First-principles data

* La4ZnCdAs8 (space group I-42m): r2SCAN meta-GGA (remark: doubtful: the cell and its end members may not have kept one structure) energy of mixing ΔE_mix (reference states: La₂ZnAs₄ and La₂CdAs₄, both in space group P-4m2) 9.347 meV/atom